Formula & Symmetry & Case & Method & Remark & Result \\
\hline
InCu3PbS4 & #40 & lattice fixed to that of BaCu3InS4 & r2SCANh & - & computed lowest direct band-gap energy E_dir 1.644 eV; median of the optical transition energies 4.919 eV \\
PdCrMo2N & #123 & - & HSE12s & doubtful & computed band gap 0.0 eV \\